Calculated properties

tellurantimony (antimony telluride), Siᵢ center, each chemical potential set to the energy per atom of the pure element by rev-vdW-DF2 with HSE06 band edges (remark: an unsure finite-size correction; a lower state may be missing; not checked against measurements) → formation energy with Fermi level in mid gap 1.71 eV, most stable charge with Fermi level in mid gap 2 e
2H-WSe2 (space group P63/mmc), interstitial Cl, with the pure elements as reservoirs by HSE06 (remark: a lower state may be missing; not checked against measurements) → formation energy with Fermi level in mid gap 2.29 eV, most stable charge with Fermi level in mid gap -1 e, formation energy with Fermi level at valence band top (charge +1) 2.71 eV, formation energy with Fermi level at valence band top (charge -1) 3.05 eV
monoclinic YAl₃N₄ (space group Cm), Fᵢ center, ordered alloy, chemical potentials referenced to the elemental phases by rev-vdW-DF2 with HSE06 band edges (remark: a lower state may be missing; not checked against measurements) → formation energy with Fermi level in mid gap -2.28 eV, most stable charge with Fermi level in mid gap -1 e
zinc-blende boron nitride, Na(B) center, each chemical potential set to the energy per atom of the pure element by rev-vdW-DF2 with HSE06 band edges (remark: not converged with the cell's size; not checked against measurements) → formation energy with Fermi level in mid gap 9.85 eV, most stable charge with Fermi level in mid gap -2 e
wurtzite GaN (space group P63mc), Ir on Ga's site, with the pure elements as reservoirs by r²SCAN with HSE06 band edges (remark: not checked against measurements) → formation energy with Fermi level in mid gap 5.36 eV, most stable charge with Fermi level in mid gap 1 e
2H-molybdenum diselenide, Siᵢ center, each chemical potential set to the energy per atom of the pure element by rev-vdW-DF2 with HSE06 band edges (remark: a lower state may be missing; not checked against measurements) → formation energy with Fermi level in mid gap 3.03 eV, most stable charge with Fermi level in mid gap 2 e
monoclinic ZrO2 (space group P21/c), Hf on Zr's site, with the pure elements as reservoirs by rev-vdW-DF2 with HSE06 band edges (remark: not checked against measurements) → formation energy with Fermi level in mid gap -0.11 eV, most stable charge with Fermi level in mid gap 0.00 e
orthorhombic ordered Hf₀.₅Zr₀.₅O₂ (space group Cmmm), C(O) center, 4g site coordinated to 1 Hf and 2 Zr atoms, average bond length 2.10 Å, assuming pure elemental reservoirs by r²SCAN with HSE06 band edges (remark: not checked against measurements) → formation energy with Fermi level in mid gap 8.84 eV, most stable charge with Fermi level in mid gap 3 e
B3 aluminum arsenide, Sr(Al) center, each chemical potential set to the energy per atom of the pure element by HSE06 (remark: not checked against measurements) → formation energy with Fermi level in mid gap 1.47 eV, most stable charge with Fermi level in mid gap -1 e, formation energy with Fermi level at valence band top (charge 0) 1.72 eV, formation energy with Fermi level at valence band top (charge -1) 2.51 eV
hexagonal lanthanum oxide (space group P3̄m1), Sr(La) center, each chemical potential set to the energy per atom of the pure element by HSE06 (remark: a hybrid suits this metal reservoir poorly; not checked against measurements) → formation energy with Fermi level in mid gap 2.25 eV, most stable charge with Fermi level in mid gap -1 e, formation energy with Fermi level at valence band top (charge +1) 2.85 eV, formation energy with Fermi level at valence band top (charge -1) 4.88 eV
cubic yttrium oxide (space group Ia3̄), Fᵢ center, each chemical potential set to the energy per atom of the pure element by r²SCAN with HSE06 band edges (remark: a lower state may be missing; not checked against measurements) → formation energy with Fermi level in mid gap -3.68 eV, most stable charge with Fermi level in mid gap -1 e
wurtzite ZnO (space group P63mc), Ca on Zn's site, with the pure elements as reservoirs by HSE06 (remark: not checked against measurements) → formation energy with Fermi level in mid gap -2.27 eV, most stable charge with Fermi level in mid gap 0.00 e, formation energy with Fermi level at valence band top (charge 0) -2.27 eV
ceria (CeO₂), Al(Ce) center, each chemical potential set to the energy per atom of the pure element by r²SCAN with HSE06 band edges (remark: not checked against measurements) → formation energy with Fermi level in mid gap 5.66 eV, most stable charge with Fermi level in mid gap -1 e
zinc-blende Ge₀.₅Si₀.₅ (space group F4̄3m), Pdᵢ center, each chemical potential set to the energy per atom of the pure element by rev-vdW-DF2 with HSE06 band edges (remark: a lower state may be missing; not checked against measurements) → formation energy with Fermi level in mid gap 0.96 eV, most stable charge with Fermi level in mid gap 0.00 e
MgAl2O4 spinel (space group Fd-3m), Cr on Mg's site, with the pure elements as reservoirs by r²SCAN with HSE06 band edges (remark: not checked against measurements) → formation energy with Fermi level in mid gap 3.09 eV, most stable charge with Fermi level in mid gap 1 e
zinc-blende aluminum phosphide (space group F4̄3m), C(P) center, each chemical potential set to the energy per atom of the pure element by r²SCAN with HSE06 band edges (remark: not checked against measurements) → formation energy with Fermi level in mid gap 2.29 eV, most stable charge with Fermi level in mid gap -1 e